Simulation summary

Within DFT (r2SCAN), ericlaxmanite (Cu4O9As2) is found to have a K/G of 1.97, a longitudinal sound velocity of 5.00 km s⁻¹, a shear-wave speed c_s of 2.75 km s⁻¹, a mean sound velocity v_m of 3.07 km s⁻¹, a Debye temp. of 398 K and an amorphous limit of the lattice thermal conductivity of 1.1 W/m-K.

CaCoSe2O8 in R-3 was studied in r2SCAN+U, where its V_zz(Ca) equals -0.22 ×10²¹ V/m², its asymmetry parameter of the electric field gradient at Ca equals 0.00, its Ca NQCC (absolute value) equals 0.215 MHz, its highest NQR transition frequency for Ca equals 0.046 MHz, its V_zz(Co) equals 9.43 ×10²¹ V/m² and its asymmetry parameter of the electric field gradient at Co equals 0.00.

Zn3Ni2La4 in P2/m was studied in DFT (r2SCAN), where its V/N equals 23.4 Å3/atom.

Within r2SCAN+rVV10, GaBa2TeS5 in Cmc21 is found to have a mean Bader charge on barium atoms of 1.50 e, a mean Bader charge on gallium atoms of 1.24 e, a mean Bader charge on tellurium atoms of 0.94 e and a mean Bader charge on sulfur atoms of -1.03 e.

Within r2SCAN+rVV10, PdCsTe in C2/m is found to have an ε_2^inter(0.5 eV) of 0.89, an ε_2^inter(0.75 eV) of 2.6, an ε_2^inter(1 eV) of 3.0, an ε_2^inter(1.25 eV) of 1.7, an ε_2^inter(1.5 eV) of 0.97 and an ε_2^inter(2 eV) of 1.8.

Within DFT (r2SCAN), Mo2Pd3Pt in Pmm2 is found to have an absorption cross section per unit volume of a small sphere in water from 400 to 700 nm of 7.6 μm²/μm³ and an absorption cross section per unit volume of a small sphere in water from 700 to 1350 nm of 3.4 μm²/μm³.

Within r2SCAN+U, BiMgFeO5 in P21/c is found to have a Mg NQCC (absolute value) of 4.76 MHz, a highest NQR transition frequency for Mg of 1.33 MHz, a V_zz(Fe) of 6.03 ×10²¹ V/m² and an asymmetry parameter of the electric field gradient at Fe of 0.54.

Within DFT (r2SCAN), Ga2AgCa3 in Cmmm is found to have an absorption cross section per unit volume of a small sphere in water from 400 to 700 nm of 32 μm²/μm³ and an absorption cross section per unit volume of a small sphere in water from 700 to 1350 nm of 5.2 μm²/μm³.

BiAgSeF2 in Cmcm was studied in DFT (r2SCAN), where its electron occupation of the 4p subshell per selenium atom equals 4.7, its centroid of the occupied Se 4p PDOS (E_VBM = 0) equals -1.98 eV, its electron occupation of the 2p subshell per fluorine atom equals 5.6 and its centroid of the occupied F 2p PDOS (E_VBM = 0) equals -3.89 eV.

CuCo5 in Amm2 was studied in DFT (r2SCAN), where its μ_0M_s equals 1.60 T and its spin polarization of the density of states at the Fermi level equals -61 %.

α-WLa2O6 was studied in DFT (r2SCAN), where its K_0 equals 129 GPa.

Within r2SCAN+rVV10, GeI2 in P63mc is found to have a K_0 of 18 GPa.